Computed values

Formula & System & Method & net charge of the reacting N atom from Bader analysis of the transition state [e] & net charge of the reacting H atom from Bader analysis of the transition state [e] \\
\hline
adsorbate-free Ni(111) & reaction N2H4 → NHNH2* + H* (dissociative adsorption), lateral cell area of 0.83 nm² & r2SCAN+rVV10 & -0.70 & 0.11 \\